Calculations on hexagonal TaIrAl [P-62m, #189] with rev-vdW-DF2 yield a density of states within about 0.4 eV of the Fermi level of 0.431 states/eV per atom.
With DFT-PBEsol, we obtain for the neutral Cd vacancy (V_Cd) in tetragonal Cd4FeOSe4 [I-4, #82] (cell size N_atoms = 30) a density of states within about 0.4 eV of the Fermi level of 0.319 states/eV per atom, a spin polarisation near the Fermi level of -70.33 %, a net spin moment of the cell of 14.01 μB and a largest spin moment on one atom of 3.410 μB.